First-principles data

| Compound | Space group | Method | Remark | Result |
|---|---|---|---|---|
| Zr₂AgAuHg₄ | Amm2, No. 38 | MACE-MPA-0 (machine-learned potential) | doubtful: it relaxed to a cell whose proportions differ from the given one's by over 8% | shear modulus (VRH average) 25.24 GPa; VRH Young's modulus 69.35 GPa; Voigt-Reuss-Hill Poisson ratio ν_VRH 0.374; speed of sound (longitudinal, polycrystalline) 3.129 km/s; polycrystalline transverse sound velocity 1.404 km/s; elastic-constant Debye temperature TD 171.2 K |
| Ba2ZnCd | Imm2 | PET-OMat-S (machine-learned potential) | - | enthalpy of formation -0.18 eV per atom |
| Hf₂ZrSiS₈ | P-42m, No. 111 | DFT (PBEsol) | - | V/N 18.9 Å3/atom |
| ordered CdS₀.₂₅Te₀.₇₅ | P-43m, No. 215 | HSE06 hybrid DFT | - | electron band mass 0.11 m₀ |